First-principles data

MnFe2Ni9 (Cmmm), +0.8% biaxial strain in the (001) plane
functional: MACE-MPA-0 (machine-learned potential)
E_strained − E_unstrained: 1.235 meV per atom
half-trace of the in-plane stress tensor (compression negative): 2.152 GPa

MgZnCu (Imma, No. 74), +3.6% [100] uniaxial strain, lateral dimensions fixed
functional: PBE+D3(BJ)
remark: doubtful
E_strained − E_unstrained: 10.41 meV per atom

LiOH (R3m, No. 160), -4.5% [0001] uniaxial strain, lateral dimensions fixed
functional: SevenNet-l3i5 (machine-learned potential)
E_strained − E_unstrained: 4.588 meV per atom
uniaxial stress σ (positive in tension): -3.934 GPa

ScInAlN3 (Imm2, No. 44), uniaxially strained by -1.5% along [100]
functional: PET-OMat-S+D3(BJ) (machine-learned potential)
E_strained − E_unstrained: 3.216 meV per atom
uniaxial stress σ (positive in tension): -6.378 GPa